## clean Ru(0001), reaction RuO4 → RuO3* + O* at a full inhibitor layer of acetic acid (bound by AcOH → C2H3O2* + ½ H2; 7.6 per nm²), supercell area of 1.57 nm²
rev-vdW-DF2//r2SCAN+rVV10 results
remark: not checked against measurements; from a constrained structure, not a true saddle; the inhibitors move aside, over an unknown barrier; the top may be a constrained point on the way into the layer
transition-state energy (relative to the separated reactants): 0.34 eV
shift of the transition-state energy by the inhibitor (inhibited less uninhibited surface, each at its best site): 4.88 eV

## a-SiO₂ with a surface OH coverage of 4.1 per nm², reaction O-H* + MoCl5 → O-MoCl4* + HCl at a full inhibitor layer of (dimethylamino)dimethyl(octyl)silane (bound by SiMe2(nOct)(NMe2) + H* → SiC10H23* + C2H7N; 2.8 per nm²), less one molecule per cell,, supercell area of 1.45 nm²
rev-vdW-DF2//r2SCAN+rVV10 results
remark: not checked against measurements; one patch of a glass that a learned potential made; the reference layer relaxed to a lower form; the slab has a lower form
transition-state energy (relative to the separated reactants): 0.13 eV
activation barrier (from the adsorbed state): 0.74 eV
shift of the transition-state energy by the inhibitor (inhibited less uninhibited surface, each at its best site): 0.44 eV
reaction energy (from the separated reactants to the adsorbed products): 0.11 eV
reaction energy (from the separated reactants to the separated products): 0.02 eV

## clean W(110), reaction [C4H9S]* + Hf(MeCp)2Me2 → Me* + [C4H9S]Hf(MeCp)2Me (Hf(MeCp)2Me2 = dimethylbis(methylcyclopentadienyl)hafnium) at a full inhibitor layer of butanethiol (bound by BuSH → C4H9S* + ½ H2; 6.1 per nm²), supercell area of 1.48 nm²
optB88-vdW//r2SCAN+rVV10 results
remark: not checked against measurements; a structure isn't fully relaxed; an inhibitor lifts off the surface, over an unknown barrier; from a constrained structure, not a true saddle
transition-state energy (relative to the separated reactants): 4.35 eV
activation barrier (from the adsorbed state): 5.03 eV

## non-crystalline HfO₂ with an areal fluorine density of 6.7 atoms nm⁻², reaction MoO2Cl2 → MoO2Cl* + Cl*, supercell area of 1.19 nm²
optB88-vdW//r2SCAN+rVV10 results
remark: r2SCAN+rVV10 missed its lab check on barriers; one patch of a glass that a learned potential made; the slab has a lower form
transition-state energy (relative to the separated reactants): -0.03 eV